According to MVS, TiGaBr₆ in R3̄ has a density of states within about 0.2 eV of the Fermi level of 0.360 states/eV per atom. At the HSE06 level, LaNi in Cmcm (-1% biaxial strain in the (001) plane) shows a density of states within about 0.2 eV of the Fermi level of 0.642 states/eV per atom and a mean Fermi velocity of 4.744 10⁵ m/s. According to r2SCAN, C15 PuNi₂ (remark: doubtful: the average over energy may be far from the value at the Fermi level itself, and can even change the other way) has a density of states within about 0.2 eV of the Fermi level of 1.402 states/eV per atom. At the AM05 level, BaPbAu₂As₂ in P3̄m1 shows a density of states within about 0.2 eV of the Fermi level of 0.165 states/eV per atom. At the BLYP level, FeCo₂Ni in I4/mmm (on the lattice of FePt2Ni) shows a density of states within about 0.2 eV of the Fermi level of 1.408 states/eV per atom, a mean Fermi velocity of 2.490 10⁵ m/s, a spin polarisation near the Fermi level of -77.42 % and a largest spin moment on one atom of 2.967 μB. According to r2SCAN, V4TiC5 in R-3m has a density of states within about 0.2 eV of the Fermi level of 0.367 states/eV per atom. At the rSCAN level, MnCo2Ga3 in P4/mmm (at 8 GPa) shows a density of states within about 0.2 eV of the Fermi level of 0.341 states/eV per atom, a spin polarisation near the Fermi level of -3.07 % and a largest spin moment on one atom of 2.646 μB. At the LDA level, NbPt₅Cu₂ in I4/mmm (remark: doubtful: the average over energy may be far from the value at the Fermi level itself, and can even change the other way) shows a density of states within about 0.2 eV of the Fermi level of 0.479 states/eV per atom. At the LAK level, Ag5Li3 in P4/mmm (at 9 GPa) shows a density of states within about 0.2 eV of the Fermi level of 0.299 states/eV per atom. At the AM05+U level, Ba₂NiO₂F₂ in I4/mmm (remark: doubtful: the run may have ended in a false, metastable or unconverged electronic or spin state) shows a density of states within about 0.2 eV of the Fermi level of 0.457 states/eV per atom, a spin polarisation near the Fermi level of -61.14 % and a largest spin moment on one atom of 0.822 μB. According to PBEsol, RhSn in C2/m has a density of states within about 0.2 eV of the Fermi level of 0.265 states/eV per atom and a mean Fermi velocity of 4.435 10⁵ m/s. According to r2SCAN, PtAg₃Cu₄ in Pmm2 (+0.5% biaxial strain in the (100) plane) has a density of states within about 0.2 eV of the Fermi level of 0.231 states/eV per atom, an energy relative to the unstrained cell of 0.224 meV/atom and a mean in-plane stress, positive in tension of 0.633 GPa. At the r2SCAN level, Ti₃PO₂ in P3̄m1 shows a density of states within about 0.2 eV of the Fermi level of 0.709 states/eV per atom. According to MN15-L, PdCu₂Si in Amm2 has a density of states within about 0.2 eV of the Fermi level of 0.289 states/eV per atom. According to vdW-DF-cx, W₂CoPtNi₂ in P4mm has a density of states within about 0.2 eV of the Fermi level of 1.110 states/eV per atom, a spin polarisation near the Fermi level of -32.41 % and a largest spin moment on one atom of 1.141 μB. At the PBEsol level, V₅Ta in P6̄2m shows a density of states within about 0.2 eV of the Fermi level of 1.577 states/eV per atom. According to HSE06, OsRuRh₈ in P2/m has a density of states within about 0.2 eV of the Fermi level of 0.846 states/eV per atom. According to r2SCAN, MgYNi₄ in F4̄3m has a density of states within about 0.2 eV of the Fermi level of 0.759 states/eV per atom. According to PBEsol, Ti₂FeCoSb₂ in R3m has a density of states within about 0.2 eV of the Fermi level of 1.044 states/eV per atom, a spin polarisation near the Fermi level of -47.63 % and a largest spin moment on one atom of 0.772 μB. According to HSEsol, bcc W (-1.5% uniaxial strain along [110]) has a density of states within about 0.2 eV of the Fermi level of 0.291 states/eV per atom and a mean Fermi velocity of 10.16 10⁵ m/s. At the r2SCAN level, Sc2Ti6N in Fm-3m (-1.5% uniaxial strain along [001]) shows a density of states within about 0.2 eV of the Fermi level of 1.196 states/eV per atom, an energy relative to the unstrained cell of 0.526 meV/atom and a uniaxial stress, positive in tension of -0.653 GPa. At the mBEEF level, rock-salt HgSe shows a density of states within about 0.2 eV of the Fermi level of 0.525 states/eV per atom and a mean Fermi velocity of 6.265 10⁵ m/s. According to HSE06, TiWMn₄ in F4̄3m has a density of states within about 0.2 eV of the Fermi level of 0.669 states/eV per atom. According to BLYP, PdNiGe₂ in P2₁/m (-3.6% uniaxial strain along [001], other dimensions held) has a density of states within about 0.2 eV of the Fermi level of 0.308 states/eV per atom. At the HSE06 level, Zr₆CSb in R3̄ shows a density of states within about 0.2 eV of the Fermi level of 0.324 states/eV per atom, a shear modulus (Hill average) of 61.85 GPa, a Young's modulus (Hill average) of 157.7 GPa, an elastic constant C11 of 201.6 GPa, an elastic constant C12 of 69.20 GPa and an elastic constant C13 of 75.29 GPa. According to PBEsol, Sc₅Co₄Si in P4/mmm has a density of states within about 0.2 eV of the Fermi level of 0.452 states/eV per atom, a shear modulus (Hill average) of 51.04 GPa, a Young's modulus (Hill average) of 133.5 GPa, an elastic constant C11 of 176.4 GPa, an elastic constant C12 of 74.59 GPa and an elastic constant C13 of 94.35 GPa. According to GW (G0W0@PBE), fluorite-type PtSn₂ in Fm3̄m has a density of states within about 0.2 eV of the Fermi level of 0.338 states/eV per atom and a mean Fermi velocity of 8.592 10⁵ m/s. According to WC, Hf2S in P63/mmc has a density of states within about 0.2 eV of the Fermi level of 0.455 states/eV per atom. At the HSE06 level, BaSbAs₂ in C2/m (at 1 GPa) shows a density of states within about 0.2 eV of the Fermi level of 0.023 states/eV per atom. At the r2SCAN+rVV10 level, Nb3Te2 in I4/mmm shows a density of states within about 0.2 eV of the Fermi level of 0.459 states/eV per atom. According to r2SCAN, Zr2Ni2Cu in C2/c has a density of states within about 0.2 eV of the Fermi level of 0.787 states/eV per atom. According to HSEsol+SOC, CaLaSe₂ in P4/mmm (+0.75% biaxial strain in the (001) plane) has a density of states within about 0.2 eV of the Fermi level of 0.250 states/eV per atom, a mean Fermi velocity of 8.977 10⁵ m/s, an energy relative to the unstrained cell of 1.681 meV/atom and a mean in-plane stress, positive in tension of 1.319 GPa.